hybrid DFT (HSE06) gives oxygen vacancy (V_O) close to the interface between amorphous Al2O3 and amorphous InGa3Zn2O8 (site with 2 Al and 1 Ga neighbors in amorphous Al2O3, 1.2 Å away from interface 1) (remark: one site in one model; this method missed its lab check) an isotropic HFCC (69Ga) of the atom with the largest spin population, charge state +1 of 3615.9 MHz.
r²SCAN on HSE06 geometries predicts that interstitial Au in alpha-quartz SiO2 in P3221 (charge +2, spin 1/2, about C2 symmetry, nucleus: Si with 4 O at 1.57 to 1.70 Å, 2.91 Å from the atom with the most spin, mean of 2 alike) (remark: the isotropic part lacks core polarization) has a ²⁹Si isotropic hyperfine coupling constant of 4.54 MHz and an anisotropic ²⁹Si hyperfine constant b (A∥ = a + 2b) of 0.38 MHz.
DFT (r2SCAN) predicts that an In atom (bonded to 5 O; 3.76 Å from the defect) at interstitial H (charge +1; as a hydroxyl; nearest metals In at 2.6 Å, In at 2.6 Å, In at 2.7 Å, In at 3.1 Å and In at 3.3 Å) in amorphous 3:1:2 indium-gallium-zinc oxide (remark: such values missed their lab check, which had only other elements; a learned potential made the glass; the sign means little, as η is near 1) has a ¹¹⁵In NMR quadrupolar coupling parameter C_Q of 115 MHz and an electric field gradient asymmetry parameter of 1.
r²SCAN+rVV10//rev-vdW-DF2 gives the reaction Ru(cymene)(tmm)* + O* → Ru(cyclo[C(CH(CH3)2)CHCHC(CH2)CHCH])(tmm)* + OH* on Ru(0001) (cymene: p-cymene, tmm: trimethylenemethane) (remark: the same calculation in rev-vdW-DF2 missed its lab check) a reaction barrier referenced to the separately adsorbed reactants of 1.49 eV.
rev-vdW-DF2 predicts that ZnCl(ads) on Rh(111) has a net QTAIM charge on the adsorbate of 0.11 e, an adsorbate-induced work function change, one adsorbate per 1.01 nm² of 0.82 eV and a highest harmonic vibrational frequency of the adsorbate of 405 cm^-1.
HSE06+D3(BJ)//r²SCAN+rVV10 predicts that a 6-atom Al cluster on Si(111), with one H on each top Si atom (lowest form found, unreacted with the surface) (remark: the same calculation in r2SCAN+rVV10 missed its lab check; a larger cell may hold a lower, longer shape; rests on an intact structure that is metastable against reacting with the surface; the program warned about an electronic state; the heaped form may be barely stable, or a saddle) has an energy released per atom when isolated adatoms aggregate into the cluster (positive if exothermic) of 1.11 eV.
DFT (r2SCAN) gives the point defect Al_{In} in bixbyite indium oxide (0 charge state, on the 6-fold coordinated In site (In–O = 2.18 Å)) an average Bader charge of 6 O atoms 2.0 Å from the defect center of -1.38 e, an average Bader charge of 6 In atoms 3.3 Å from the defect center of 1.92 e, an average Bader charge of 3 In atoms 3.8 Å from the defect center of 1.92 e, an average Bader charge of 2 O atoms 4.1 Å from the defect center of -1.28 e and a Bader charge on a single In atom at 5.1 Å from the defect centre of 1.94 e.
HSE06 on r²SCAN+rVV10 geometries predicts that Ti-doped tetragonal ZrO2 (P42/nmc) with 6.25% of the cation sites substituted (epitaxial constraint: polar phase (111), biaxial strain +3%, orientation of lowest energy for this phase, 1 SQS, Zr30Ti2O64) (remark: not checked against measurements; the polar phase is strongly distorted; the tetragonal cell is distorted, and is tetragonal only on average) has a highest occupied energy level vs. that of the ferroelectric Pca2_1 film, aligned on the anions of -0.07 eV and a CBO with respect to the polar Pca21 film, aligned at the anions of 0.30 eV.
PBE0-D3(BJ)//ωB97X-D3(BJ) predicts that the gas-phase oxidative addition Ru(CH3)Cp(CO) + SiH2Cl2 → Ru(SiH2Cl)(CH3)CpCl(CO) (remark: the same calculation in ωB97M-V missed its lab check on activation energies; part of the path wasn't followed, so the barrier may be higher) has a Δ‡H at 298 K (singlet PES, referenced to separated reactants) of -54.4 kJ mol⁻¹.
B2GP-PLYP-D3(BJ)//ωB97X-D3(BJ) predicts that the electron-induced heterolytic dissociation Fe(CO)2 → Fe(CO)⁻ + CO⁺ in the gas phase (remark: not checked against measurements; spin-contaminated) has a 0 K thermochemical limit for the reaction of 15.21 eV.
HSE06 on r²SCAN geometries gives a Ga atom (bonded to 4 O at 1.80 to 1.94 Å) in amorphous 1:4:1 indium-gallium-zinc oxide (quenched sample no. 1, free of defects) (remark: such values missed their lab check; a learned potential made the glass) a C_Q(⁷¹Ga) of 18.8 MHz.
r²SCAN+rVV10 gives Mo(110)-supported Al3 cluster (most stable isomer lying flat on the surface) a closest Al···Al contact within the cluster of 2.65 Å, a shortest distance to a surface Mo atom of 2.59 Å, a cluster charge by Bader (QTAIM) partitioning of 1.32 e, a total Hirshfeld spin moment of the cluster of 0.0 μB and a cluster–substrate binding energy excluding the relaxation of the detached cluster (positive = bound) of 9.40 eV.
r²SCAN+rVV10//rev-vdW-DF2 predicts that CHCN on a NiSi(010) surface terminated by both Ni and Si atoms (indexed with b < a < c) (remark: the same calculation in rev-vdW-DF2 missed its lab check) has a reaction energy to form it from the gases CH4, NH3 and H2 of 3.30 eV.
optB86b-vdW predicts that a bilayer of H-MoSTe (Te-Mo-S from the bottom) on MoSe2 midway between AbA BaB and AbA CbC stacking (stacking listed bottom to top, anions in uppercase, layers strained to a common in-plane lattice constant) (remark: not checked against measurements) has a dipole potential step (upper vacuum relative to lower vacuum) of -1315.3 mV.
DFT (PBEsol) gives indium phosphide in F-43m, No. 216 ([100] tensile test at a constant confining pressure of 4 GPa, other stresses relaxed, stress and strain measured from the hydrostatically compressed state) (remark: past the first instability in r2SCAN) a true stress σ at a tensile strain of 27.5% of 19.2 GPa, a true stress σ at a tensile strain of 30% of 19.6 GPa and a true stress σ at a tensile strain of 32.5% of 19.2 GPa.
r²SCAN+rVV10 predicts that Ti adatom on free-standing 1H-WS2 monolayer with a WS_3 vacancy cut from the upper face, one W removed with three of its S neighbours (at its adsorption site for approach from above, sheet supercell of 77 atoms) has a HOMO energy relative to the vacuum level on the atom's side of -5.81 eV and a lowest unoccupied level relative to vacuum on the atom side of -5.37 eV.